With r²SCAN+rVV10, we obtain for Ge₄As₂Te₇ in No. 160 a formation energy per atom of -0.02 eV/atom.
Calculations on Mn3NbO8 in P2 with HSE06 yield a calculated E_gap of 2.00 eV.
Calculations on LiBaIrF6 in P21/c with r2SCAN yield a B_0 of 34 GPa.
With isotropic Eliashberg theory in r²SCAN, we obtain for Y₂Mg₂Ru in No. 139 an isotropic Eliashberg T_c of 0.0 K.
Calculations on BeGeSb₂ in No. 122 with perturbation theory (r²SCAN) yield an ε_∞ used in AMSET of 14.2.
Calculations on MgCo₂TiO₆ in No. 146 with r²SCAN+U yield a formation energy per atom of -2.15 eV/atom.
Experimentally, YN (Fm-3m) has a formation enthalpy of -1.551 eV/atom (cubic, 298 K). Calculations on rock-salt YN in Fm-3m with HSE06 yield a formation energy per atom of -1.81 eV/atom.
Calculations on ReTeSe in No. 216 with r2SCAN yield a volumetric mass density of 9.58 g cm⁻³, an energy relative to competing phases of 43 meV/atom and a cohesive energy (E_coh) of 4.42 eV/atom.
Calculations on the (0001) surface of Y2Tc3Ru in P63/mmc with r2SCAN yield a surface formation energy of 1.91 J m-2.
With r2SCAN, we obtain for Ba₁₀Au₅Al in No. 42 a modulus of rigidity (G) of 6 GPa and a Young's modulus (Y) of 16 GPa.
With r2SCAN, we obtain for a (001) slab of K₂Hf₃O₆(O₂) in No. 59 a surface formation energy of 0.21 J m-2.
With G₀W₀@r²SCAN (with r²SCAN's spin-orbit coupling added), we obtain for K₂TaSbO₆ in No. 225 a calculated minimum direct band gap (G0W0+SOC) of 5.13 eV and a calculated G0W0+SOC direct–fundamental gap difference of 0.05 eV.
With LDA, we obtain for Pd3S in Cmcm a B_0 of 157 GPa.
Calculations on MgHfN₂ in No. 166 with r2SCAN yield a magnetic moment of 0.00 Bohr magnetons per atom.
Calculations on RbCuTeS₃ in No. 61 with r²SCAN+rVV10 yield a B_0 of 25 GPa.
With AMSET without the carriers' screening of phonons (r²SCAN's bands fitted to HSE06's, with spin-orbit coupling), we obtain for CdAsP in No. 24 (temperature: 600, bands: hse06, carriers: holes, doping: 19) an AMSET-calculated hole mobility μ_h at 600 K of 33 cm² V⁻¹ s⁻¹, a second-best-axis μ_p at 600 K computed with AMSET of 27 cm² V⁻¹ s⁻¹, a Fröhlich scattering fraction for holes in the impurity-free crystal at 600 K of 99 %, a hole POP scattering rate at 600 K (undoped crystal) of 91.3 per ps, a hole mobility at p = 10¹⁹ cm⁻³ and 600 K (AMSET) of 30 cm² V⁻¹ s⁻¹ and a hole conductivity σ_p from AMSET (10¹⁹ holes/cm³, 600 K) of 49 S/cm.